Formula	System	Functional	Remark	Calculated band gap (counting any defect levels) [eV]
w-AlN with 6.25% Zr and 2.08% compensating vacancies on the cation sublattice	(0001) epitaxial film, +2% biaxial strain, alloy modeled by one Al44Zr3N48 SQS	HSE06 on r2SCAN+rVV10 geometries	this method missed its lab check	3.75
(Ca, Hf) co-doped layered hexagonal AlN with 12.5% Ca and 12.5% Hf on the cation sites, layers held flat	0 GPa, Al36Ca6Hf6N48 quasirandom supercell, single configuration	HSE06 on r2SCAN+rVV10 geometries	this method missed its lab check	2.61